{"formula": "Ac2Pt2Sn", "sg": "P4/mbm, tetragonal", "xc": "DFT (PBE)", "total magnetic moment per atom [μB per atom]": 0.00}
{"formula": "silver perrhenate", "sg": "I41/amd, tetragonal", "xc": "DFT (r2SCAN)", "total magnetic moment per atom [μB per atom]": 0.00}
{"formula": "AgGaI4", "sg": "P-42c", "xc": "DFT (r2SCAN)", "total magnetic moment per atom [μB per atom]": 0.00}
{"formula": "Mg4Ni3Zn3", "sg": "P63/mmc, hexagonal", "xc": "DFT (r2SCAN)", "total magnetic moment per atom [μB per atom]": 0.00}
{"formula": "Ba3Ac2Sb2Se3", "sg": "R3m, rhombohedral", "xc": "r²SCAN+rVV10", "total magnetic moment per atom [μB per atom]": 0.00}
{"formula": "Cr3TeCl7", "sg": "P3m1, trigonal", "xc": "r²SCAN+rVV10", "total magnetic moment per atom [μB per atom]": 0.00}
{"formula": "ScNiB2", "sg": "Pnma, orthorhombic", "xc": "DFT (PBE)", "total magnetic moment per atom [μB per atom]": 0.00}
{"formula": "LiYTe2", "sg": "R-3m", "xc": "r²SCAN+rVV10", "total magnetic moment per atom [μB per atom]": 0.00}
{"formula": "FeInO3", "sg": "R3m, rhombohedral", "xc": "r²SCAN+U+rVV10", "total magnetic moment per atom [μB per atom]": 0.00}
{"formula": "lanthanum oxysulfate", "sg": "C2/c, monoclinic", "xc": "DFT (r2SCAN)", "total magnetic moment per atom [μB per atom]": 0.00}
{"formula": "K2W3Mo3Se6", "sg": "P-6", "xc": "r²SCAN+rVV10", "total magnetic moment per atom [μB per atom]": 0.00}
{"formula": "Li3AgGe", "sg": "P63mc, hexagonal", "xc": "r²SCAN+rVV10", "total magnetic moment per atom [μB per atom]": 0.00}
{"formula": "Li7Fe2O9", "sg": "P1, triclinic", "xc": "r²SCAN+U", "total magnetic moment per atom [μB per atom]": 0.00}
{"formula": "ScCuPb", "sg": "Pnma", "xc": "DFT (r2SCAN)", "total magnetic moment per atom [μB per atom]": 0.00}
{"formula": "alpha-samarium metaborate", "xc": "PBE0", "remark": "4f moments left out", "total magnetic moment per atom [μB per atom]": 0.00}
{"formula": "LaPdIn2", "sg": "Cmcm, orthorhombic", "xc": "DFT (r2SCAN)", "total magnetic moment per atom [μB per atom]": 0.00}